DFT results

Q: What does RPA, on RPBE's structures give for a NdIr2B2(111) slab (No. 70)?
A: The adsorption energy of CO in the random phase approximation is -1.66 eV.